Calculated properties

We ran HSE06 on the complex formed by a titanium-for-hafnium substitution and an oxygen vacancy defect in monoclinic HfO2 in No. 14 (O site with Hf coordination number 3 and average bond distance 2.08 Å, supercell moment 2 μB for charge 0, 1 μB for charge -1, metastable atomic arrangement for charge -1) (remark: the host also self-traps holes; such values missed their lab check) and found that its photoluminescence linewidth at 0 K for recombination of a valence-band hole with the defect in charge state -1 is 0.49 eV. We ran HISS on an iridium-for-gallium substitution in beta-Ga2O3 in No. 12 (6-fold O-coordinated Ga site, mean distance 2.00 Å, total magnetic moment 1 μB for q = +1 and 0 μB for q = 0) (remark: the host also self-traps holes; such values missed their lab check) and found that its photoluminescence linewidth at 0 K for recombination of a valence-band hole with the defect in charge state 0 is 0.53 eV.